Calculated properties

Formula  Symmetry  System  Functional  Remark  Result
Rb3KSn2I12 (rubidium potassium tin iodide)  P1, no. 1  -  PBEsol  -  alloy formation enthalpy from the P21/c parent compounds K2SnI6 and Rb2SnI6 1.251 meV atom⁻¹
Ta2W4Mo intermetallic  Cm, no. 8  (0 1 0) face, 11.2 Å thick film  r2SCAN+SOC  -  density of states within about 0.2 eV of the Fermi energy 0.591 states/eV per atom
LaBi2AlO6  R3  neutral O vacancy (3-fold site), 30-atom cell, from the pure elements  PBEsol  -  defect formation enthalpy ΔHf 3.74 eV
La2Sc2BiSb  I4mm  -  vdW-DF3-opt2  -  theoretical band gap 0.00 eV
Co2ZnAl3  P4/mmm  (101) surface, 10.9 Å film  HSE06  doubtful: it includes the strain energy of another functional's geometry  surface energy σ 1.85 J m-2
TaTiW2Mo2  I4/mmm  -  LDA  doubtful: it includes the strain energy of another functional's geometry  formation energy from the elements -0.13 eV atom⁻¹
Tl2PdClBr3  Amm2, no. 38  (0 1 0) face, 20.2 Å thick film  PBEsol  -  surface energy σ 0.17 J m-2
VZn2Ga intermetallic  P4/mmm, no. 123  neutral v_V center, simulation box of 32 atoms  r2SCAN  -  density of states within about 0.4 eV of the Fermi energy 0.318 states/eV per atom
MgAc2NiO6 (magnesium actinium nickel oxide)  Fm-3m, no. 225  N_O center, 1 in every 24 substituted  PBEsol+SOC  -  total spin moment per cell 0.997 μ_B; largest atomic spin magnetic moment 0.471 μ_B; largest magnitude of the atomic orbital moment μL 0.030 μ_B
MgNb2Ir2 intermetallic  P4/mbm, no. 127  -  vdW-DF3-opt2  -  density of states within about 0.4 eV of the Fermi energy 0.649 states/eV per atom
Y4PtIn3 intermetallic  P4/mmm, no. 123  (1 1 0) face, 5.0 Å thick film  r2SCAN  -  vacuum work function 3.22 eV
SnSi2N4  Cc, no. 9  O_N center (site 2 of 4), 1 in every 16 substituted  PBE0  doubtful  theoretical maximum bandgap in the neighbourhood of the Fermi energy 1.647 eV
TaMoSe4 (tantalum molybdenum selenide)  Pmma, no. 51  sheet, number of layers: 2  OFR2  -  theoretical band gap 0.00 eV
Ag2HgSnS2Se2  C2, no. 5  Br_S center, 1 in every 8 substituted  MS2  doubtful: it includes the strain energy of another functional's geometry  substitution energy E_sub 0.23 eV
MnNi3Ga2 intermetallic  P-3m1, no. 164  (10-10) face, 14.0 Å thick film  HSE06  doubtful: it includes the strain energy of another functional's geometry  surface energy σ 1.75 J m-2
Ba2TaRuO6 (barium tantalum ruthenium oxide)  Fm-3m, no. 225  Nb_Ta center, 1 in every 4 substituted  HSE06  -  total spin moment per cell 4 μ_B; largest atomic spin magnetic moment 0.828 μ_B